Simulation summary

According to PBEsol on HSE06 geometries, Mg on C's site next to O on C's site in C (space group Fd-3m) (charge +2, spin 1, about C3v symmetry, nucleus: C with 3 C at 1.48 to 1.49 Å and 1 Mg at 1.87 Å, with the most spin, mean of 3 alike) has an A_iso(¹³C) of 16.9 MHz, a ¹³C anisotropic hyperfine parameter b (A∥ = a + 2b) of 20.6 MHz and a site spin magnetisation (Voronoi-cell integration) of 0.337 electrons.